{"formula": "C54 TiSi2(001) with one adsorbed Ru atom per cell", "case": "157 Å² surface cell, with a the shortest axis and c the longest", "xc": "DFT-r2SCAN", "remark": "the bare face reconstructs in this cell", "mean interatomic distance of bonded Si–Ru pairs linking added atoms and substrate [angstrom]": 2.38, "mean interatomic distance of bonded Ti–Ru pairs linking added atoms and substrate [angstrom]": 2.81}